First-principles data

amorphous Ga-Zn oxide (Ga:Zn = 1:2), O atom (bonded to 1 Ga and 2 Zn at 1.80 to 1.94 Å) (the lower in coupling of 2 such), defect-free, quenched sample 2 by HSE06 on r2SCAN geometries (remark: such values missed their lab check; a learned potential made the glass) => C_Q(¹⁷O) 5.16 MHz
bare W(110) surface, tetrakis(dimethylamido)zirconium adsorbed on a full inhibitor layer of (dimethylamino)trimethylsilane (bound by SiMe3(NMe2) → SiC5H14N* + ½ H2; 2.0 per nm²), 1.48 nm² supercell by optB88-vdW//r2SCAN+rVV10 (remark: not checked against measurements) => molecular adsorption energy (negative if bound) -0.90 eV